InNiF6 [R-3, No. 148], (10-10) facet, 5.8 Å film / PBEsol (remark: doubtful: the gap is so narrow that the bands may be crossed or inverted) / theoretical band gap E_g 0.03 eV